Simulation summary

## BaCo3(P2O7)2 (P21/c)
r2SCAN+U results
mean force-constant self-term for Ba: 101 N/m
mean force-constant self-term for Co: 155 N/m
mean force-constant self-term for P: 1005 N/m
mean force-constant self-term for O: 355 N/m

## AlGeTe₃ (No. 162)
r2SCAN+rVV10 results
mean force-constant self-term for Al: 78 N/m
mean force-constant self-term for Ge: 192 N/m
mean force-constant self-term for Te: 98 N/m

## Ca₂MnSbO₆ (No. 2)
r2SCAN+U results
mean force-constant self-term for Ca: 127 N/m
mean force-constant self-term for Mn: 299 N/m
mean force-constant self-term for Sb: 583 N/m
mean force-constant self-term for O: 195 N/m

## Sc₆MoO₁₂ (No. 148)
DFT-r2SCAN results
mean force-constant self-term for Sc: 241 N/m
mean force-constant self-term for Mo: 501 N/m
mean force-constant self-term for O: 206 N/m

## WMoTe₃Se (No. 156)
r2SCAN+rVV10 results
mean force-constant self-term for W: 299 N/m
mean force-constant self-term for Mo: 283 N/m
mean force-constant self-term for Te: 174 N/m
mean force-constant self-term for Se: 176 N/m

## Th₂B₂C₃ (No. 58)
DFT-r2SCAN results
mean force-constant self-term for Th: 200 N/m
mean force-constant self-term for B: 306 N/m
mean force-constant self-term for C: 275 N/m

## HgGa₄As₄S (No. 160)
DFT-r2SCAN results
mean force-constant self-term for Hg: 74 N/m
mean force-constant self-term for Ga: 155 N/m
mean force-constant self-term for As: 177 N/m
mean force-constant self-term for S: 123 N/m

## CaY₃Mn₄O₁₂ (No. 6)
r2SCAN+U results
mean force-constant self-term for Ca: 128 N/m
mean force-constant self-term for Y: 202 N/m
mean force-constant self-term for Mn: 338 N/m
mean force-constant self-term for O: 155 N/m

## Ag₃P₁₁ (No. 8)
DFT-r2SCAN results
mean force-constant self-term for Ag: 56 N/m
mean force-constant self-term for P: 197 N/m

## KYS2 (R-3m)
r2SCAN+rVV10 results
mean force-constant self-term for K: 42 N/m
mean force-constant self-term for Y: 138 N/m
mean force-constant self-term for S: 99 N/m

## Ca₂Sb (No. 139)
r2SCAN+rVV10 results
mean force-constant self-term for Ca: 60 N/m
mean force-constant self-term for Sb: 70 N/m

## CaSnO₂S (No. 99)
DFT-r2SCAN results
mean force-constant self-term for Ca: 118 N/m
mean force-constant self-term for Sn: 356 N/m
mean force-constant self-term for O: 195 N/m
mean force-constant self-term for S: 118 N/m

## MgGaAlTe₃Se (No. 1)
r2SCAN+rVV10 results
mean force-constant self-term for Mg: 81 N/m
mean force-constant self-term for Ga: 134 N/m
mean force-constant self-term for Al: 145 N/m
mean force-constant self-term for Te: 110 N/m
mean force-constant self-term for Se: 117 N/m

## YSc₂N₃ (No. 164)
DFT-r2SCAN results
mean force-constant self-term for Y: 256 N/m
mean force-constant self-term for Sc: 205 N/m
mean force-constant self-term for N: 174 N/m

## HgSO4 (Pmn21)
DFT-r2SCAN results
mean force-constant self-term for Hg: 108 N/m
mean force-constant self-term for S: 1132 N/m
mean force-constant self-term for O: 339 N/m

## MnSe (No. 186)
DFT-r2SCAN results
mean force-constant self-term for Mn: 99 N/m
mean force-constant self-term for Se: 114 N/m